Simulation summary

* hexagonal Ca2Cu2SbAs (space group P-6m2, no. 187): DFT (r2SCAN) Cu–As nearest-neighbor distance 2.49 Å, Cu–Sb nearest-neighbor distance 2.49 Å, Ca–As nearest-neighbor distance 3.15 Å
* Y4HfPd15 (space group P4/mmm): DFT (r2SCAN) Hf–Pd nearest-neighbor distance 2.79 Å, smallest palladium–palladium separation d_min 2.79 Å, Y–Pd nearest-neighbor distance 2.88 Å
* Cu2PdO4 (space group P-1): DFT (r2SCAN) Cu–O nearest-neighbor distance 1.90 Å, Pd–O nearest-neighbor distance 2.02 Å
* TiCl2 (space group Pc): r2SCAN+U+rVV10 Ti–Cl nearest-neighbor distance 2.53 Å
* orthorhombic Na4AgCl5 (space group Immm, no. 71): DFT (r2SCAN) Na–Cl nearest-neighbor distance 2.78 Å, Ag–Cl nearest-neighbor distance 2.79 Å
* LaRh4Bi (space group F-43m): DFT (r2SCAN) smallest rhodium–rhodium separation d_min 2.66 Å, Rh–Bi nearest-neighbor distance 3.15 Å, La–Rh nearest-neighbor distance 3.16 Å
* orthorhombic LaNiCuAl5 (space group Imm2, no. 44): DFT (r2SCAN) Ni–Al nearest-neighbor distance 2.28 Å, Cu–Al nearest-neighbor distance 2.35 Å, La–Cu nearest-neighbor distance 3.21 Å
* orthorhombic ScCoAl (space group Amm2, no. 38): DFT (r2SCAN) smallest cobalt–cobalt separation d_min 2.41 Å, Co–Al nearest-neighbor distance 2.48 Å, Sc–Al nearest-neighbor distance 2.88 Å, Sc–Co nearest-neighbor distance 2.90 Å
* monoclinic K2InBiO (space group P2_1/m, no. 11): r2SCAN+rVV10 In–O nearest-neighbor distance 2.04 Å, K–O nearest-neighbor distance 2.53 Å, In–Bi nearest-neighbor distance 2.92 Å
* trigonal ZnGa8Al6 (space group P-3, no. 147): DFT (r2SCAN) Ga–Al nearest-neighbor distance 2.62 Å, Zn–Al nearest-neighbor distance 2.63 Å
* Tl3InV2F9 (space group C2/m): r2SCAN+U V–F nearest-neighbor distance 1.95 Å, In–F nearest-neighbor distance 2.55 Å, Tl–F nearest-neighbor distance 2.89 Å
* tetragonal Pd12In3Sn (space group P4/mmm, no. 123): DFT (r2SCAN) Pd–In nearest-neighbor distance 2.82 Å, smallest palladium–palladium separation d_min 2.82 Å, Pd–Sn nearest-neighbor distance 2.82 Å
* triclinic Fe38O39 (space group P-1, no. 2): r2SCAN+U Fe–O nearest-neighbor distance 2.00 Å
* tetragonal Ti2TaSn (space group P4/mmm, no. 123): DFT (r2SCAN) Ti–Ta nearest-neighbor distance 2.82 Å, Ti–Sn nearest-neighbor distance 2.92 Å
* hexagonal La2Pd2AsP (space group P-6m2, no. 187): DFT (r2SCAN) Pd–As nearest-neighbor distance 2.51 Å, Pd–P nearest-neighbor distance 2.51 Å, La–Pd nearest-neighbor distance 3.19 Å
* Mg3RhCu2In3 (space group P-62m): DFT (r2SCAN) Mg–Rh nearest-neighbor distance 2.63 Å, Mg–Cu nearest-neighbor distance 2.80 Å, Rh–In nearest-neighbor distance 2.88 Å
* tetragonal CaYAgZn (space group P4mm, no. 99): DFT (r2SCAN) Y–Zn nearest-neighbor distance 3.04 Å, Y–Ag nearest-neighbor distance 3.09 Å, Ca–Zn nearest-neighbor distance 3.22 Å
* orthorhombic C10H4AgN2S8 (space group Pnnm, no. 58): r2SCAN+rVV10 C–H nearest-neighbor distance 1.09 Å, C–N nearest-neighbor distance 1.17 Å, smallest carbon–carbon separation d_min 1.36 Å, C–S nearest-neighbor distance 1.72 Å, Ag–C nearest-neighbor distance 2.05 Å
* rhombohedral Tl2Ba(SeO3)2 (space group R-3m, no. 166): r2SCAN+rVV10 Se–O nearest-neighbor distance 1.70 Å, Ba–O nearest-neighbor distance 2.59 Å, Tl–O nearest-neighbor distance 2.87 Å
* orthorhombic ScCoZn (space group Pnma, no. 62): DFT (r2SCAN) Co–Zn nearest-neighbor distance 2.47 Å, Sc–Co nearest-neighbor distance 2.65 Å
* IrAl2 (space group Pnma): DFT (r2SCAN) Ir–Al nearest-neighbor distance 2.51 Å
* Zr2AuO (space group Cmcm): DFT (r2SCAN) Zr–O nearest-neighbor distance 2.25 Å, smallest gold–gold separation d_min 2.76 Å
* C10H18Cl4CoN2O2 (space group P-1): r2SCAN+rVV10 Co–Cl nearest-neighbor distance 2.23 Å
* tetragonal ScPt3Zn2 (space group P4/mmm, no. 123): DFT (r2SCAN) Pt–Zn nearest-neighbor distance 2.65 Å, Sc–Pt nearest-neighbor distance 2.83 Å